Simulation summary

[CCSD(T)//PBE0-D3(BJ)] gas-phase reaction Cu(hfac) → Cu + hfac, hfac: hexafluoroacetylacetonato (remark: not checked against measurements; the program warned about an electronic state): enthalpy of bond dissociation at 298 K = 388.1 kJ/mol
[CCSD(T)//PBE0-D3(BJ)] gas-phase reaction Cu(OtBu) → Cu + OtBu (remark: not checked against measurements; the program warned about an electronic state): enthalpy of bond dissociation at 298 K = 282.5 kJ/mol
[r²SCAN-D4//PBE0-D3(BJ)] gas-phase reaction Ru(CO)4(OH2) → Ru(CO)4 + H2O (remark: this method missed its lab check): enthalpy of bond dissociation at 298 K = 36.3 kJ/mol